Calculated properties

amorphous MgSiO3, one He atom, at one cell's bottleneck, in a ring of 2 Mg, 3 Si and 5 O atoms, centred 1.82 Å from the nearest atom of the undisturbed glass, closest contact He to Mg 1.88 Å by transition-state theory on r2SCAN+rVV10 (remark: not checked against measurements; a learned potential made the glass; uncertain by an order of magnitude or more; a real film may be far more permeable) => log10 of the permeability in mol/(m s Pa) (that cell's, dilute gas, 25 °C) -27.0, log10 of the permeability in mol/(m s Pa) (that cell's, dilute gas, 200 °C) -22.0, log10 of the permeability in mol/(m s Pa) (that cell's, dilute gas, 400 °C) -19.4, log10 of the permeability in mol/(m s Pa) (that cell's, dilute gas, 900 °C) -16.9
amorphous In-Ga-Zn-O (In:Ga:Zn = 1:4:1), Ga atom (bonded to 4 O; 3.88 Å from the defect) at an O vacancy (charge 0; the missing O was bonded to 1 In, 1 Ga and 2 Zn; nearest metals Zn at 1.7 Å, In at 1.7 Å, Zn at 1.8 Å, Ga at 2.4 Å and Ga at 3.6 Å) by HSE06 on r2SCAN geometries (remark: such values missed their lab check; a learned potential made the glass) => quadrupole coupling C_Q of ⁷¹Ga -3.7 MHz
amorphous In-Ga-O with In:Ga = 2:1, Ga atom (with a share of the trapped electrons; neighbours O at 1.86, 1.88 and 1.89 Å; nearest metal In at 2.86 Å; 1.56 Å from the defect) at an O vacancy (charge 0; the missing O was bonded to 2 In and 1 Ga; nearest metals Ga at 1.6 Å, In at 1.9 Å, In at 2.6 Å, Ga at 3.1 Å and In at 3.6 Å) by r2SCAN (remark: a learned potential made the glass) => gain of s electrons in the atom's sphere (relative to the same atom without the defect) 0.07
the reaction cyclo[C(CHCH3)CHCHCHCH]* → cyclo[C(CHCH2)CHCHCHCH]* + H* on Al-terminated NiAl(100) by harmonic transition-state theory on r2SCAN+rVV10//rev-vdW-DF2 (remark: the same calculation in rev-vdW-DF2 missed its lab check on barriers; the barrier may be too low, as DFT didn't follow the whole path) => log10 of the forward rate constant in s⁻¹ (200 °C) 2.8, log10 of the forward rate constant in s⁻¹ (300 °C) 4.5, log10 of the forward rate constant in s⁻¹ (400 °C) 5.7, log10 of the backward rate constant in s⁻¹ (300 °C, per site at unit coverages) 0.0, log10 of the reaction probability per collision from the gas (300 °C) 0.0
adsorbed Al monomer on Ti(0001) stretched biaxially by 3% by r2SCAN+rVV10 (remark: this method missed its lab check on metal adatoms) => adsorption energy from the free atom (negative if bound) -3.556 eV
Al₂O₃/4H-SiC(0001) interface, O atom (bonded to 3 Al at 1.77 to 1.86 Å; 3.1 Å from the defect's centre; 3.0 Å into the amorphous Al2O3 from the interface at the Si face (0001) of 4H-SiC) at an O vacancy (charge +2; 2.9 Å into the amorphous Al2O3 from the interface at the Si face (0001) of 4H-SiC) in a stack by HSE06 ΔSCF (remark: atoms' shifts narrowly missed their lab check; one small model of the interface; includes a wider rearrangement of the stack; atoms move off their sites) => core-level O 1s binding-energy shift (relative to the same atom without the defect) 2.05 eV
Nb_ad on free-standing ML 2H-WS₂ by r2SCAN+rVV10 + spin-orbit coupling (remark: such values missed their lab check) => transition level above valence band (+2/+1) -0.45 eV, transition level below conduction band (+2/+1) 2.16 eV, transition level relative to the vacuum level (+2/+1) -6.17 eV
zinc-blende CdTe (space group F4̄3m), Zr atom occupying a Cd lattice site by DD-RSH-CAM (remark: a further charge may be stable) => highest stable charge 2 e, lowest stable charge 0.00 e
β-SiC, Fe atom occupying a Si lattice site, charge state +2, 2 unpaired electrons, free-carrier scattering neglected, defect concentration 1 × 10²⁰ cm⁻³, T = 300 K, RTA by r2SCAN + T-matrix and Boltzmann transport (remark: this method missed its lab check on dopants that give free carriers; the defect's scattering is probably a little low; leaves out scattering by the defect's spin or reorientation; may not be converged in the phonon mesh) => phonon frequency (below which 50% of the heat is carried) 2.8 THz, phonon mean free path (below which 50% of the heat is carried) 1100 nm
α-cristobalite SiO2(101) with 4.9 single silanols per nm², O atom (in C5H5MgO3; bonded to 2 O) of the adsorbed product of the step O-Mg(C5H5)* + O3 → O-Mg(C5H5O3)* (earlier: MgCp2 binds at O-H and loses Cp as CpH), coverage 0.61 per nm² by r2SCAN ΔSCF on r2SCAN+rVV10 geometries (remark: its lab check passed, but had no case like this; the product may have lower forms; less sure, as electrons probably drifted into a level that the hole pulls down) => core-level O 1s binding energy (from the vacuum level of the adsorbate-free surface, calibrated to one measured line) 539.33 eV, core-level O 1s binding-energy shift (relative to the substrate's own line) 1.35 eV, final-state (screening) part of the O 1s shift (relative to the substrate's own line) -0.86 eV
bare W(110) slab, surface W atom (bonded to 10 W, and to Cl of the adsorbate; level with the adsorbate-free surface's top heavy atom; one of 4 alike) beside the adsorbed product of the step BCl3 → BCl2* + Cl*, at a coverage of 0.88/nm² by r2SCAN ΔSCF on r2SCAN+rVV10 geometries (remark: its lab check passed, but had no case like this; the product may have lower forms) => core-level W 4f7/2 binding energy (from the Fermi level, calibrated to one measured line) 31.24 eV, core-level W 4f7/2 binding-energy shift (relative to the substrate's own line) -0.15 eV, initial-state part of the W 4f7/2 shift (relative to the substrate's own line) 0.05 eV, final-state (screening) part of the W 4f7/2 shift (relative to the substrate's own line) -0.20 eV
oxygen vacancy in 1:2:1 amorphous In-Ga-Zn oxide (In:Ga:Zn cation ratio), mean over 5 sites with 1 In + 1 Ga + 1 Zn around the O site, Fermi level at the conduction band minimum, against ½O2 by HSE06 (remark: a learned potential made the glass; not checked against measurements) => formation energy (charge +2) 4.15 eV
H-terminated Si₀.₅Ge₀.₅(100)-(2×1) with one H per dimer atom, etch step (*Ge)2(*SiH)Ge(OH) + H2O(g) + H2O(g) → (*Ge)(*SiH)Ge(OH)2 + *GeH + H2O(g) (H2O breaking the Ge-Ge back bond, with a second H2O as the proton's relay), 1.22 nm² slab model by transition-state theory on HSE06-D3(BJ)//r2SCAN+rVV10 (remark: r2SCAN+rVV10 missed its lab check on barriers; one random arrangement of the alloy) => log10 of the rate constant of crossing the barrier in s⁻¹ (from the adsorbed state, 25 °C) -20.3, log10 of the rate constant of crossing the barrier in s⁻¹ (from the adsorbed state, 250 °C) -6.9, log10 of the rate constant of crossing the barrier in s⁻¹ (from the adsorbed state, 600 °C) 0.2
H₃PO₄-mediated In–O bond scission in [In(OH)₃–OSi(OH)₃]⁻ (In silicate cluster model) in water, +3 explicit H₂O, c(etchant) = 1 mol/L, metal first coordinates the entering group, alternative to the most favorable path found by r2SCAN-D4/SMD//B3LYP-D4 (remark: this method missed its lab check; a structure keeps a stray imaginary mode; the metal has fewer neighbors than in many solids, so may react far more easily than its film; the metal may hold too few waters; ωB97M-V's barriers on metals are below measured ones; forms with a further bridge, which can be much lower, were left out) => Gibbs energy barrier at 25 °C (largest rise from the reactants or any minimum reached first) 39.7 kJ/mol
monoclinic Ga₂O₃, S atom occupying an O lattice site, charge +1, spin 1/2, on the O site with 3 Ga at a mean 1.91 Å, about C1 symmetry, nucleus: Ga with 3 O at 1.80 to 1.83 Å and 1 S at 2.22 Å, 2.22 Å from the atom with the most spin by HSE06 (remark: this charge is never the stable one; the isotropic part lacks core polarization) => principal ⁶⁹Ga hyperfine value (smallest in size) -39.6 MHz, principal ⁶⁹Ga hyperfine value (middle in size) -41.4 MHz, principal ⁶⁹Ga hyperfine value (largest in size) -44.7 MHz
hydroxyl-covered wurtzite-type ZnO(0001) bearing 5.6 bridge-bonded OH groups per square nanometer, C atom (bonded to O and 2 C) of intact adsorbed acetylacetone (enol), at a coverage of 0.92/nm² by r2SCAN ΔSCF on r2SCAN+rVV10 geometries (remark: not checked against measurements; the slab has an unscreened polarization field; at best metastable, as a reacted form is lower; a bond of the surface opens) => initial-state part of the C 1s shift (relative to C bonded to O and 2 C in gaseous Hacac, 1.25, 1.43 and 1.50 Å from its heavy neighbours) -1.14 eV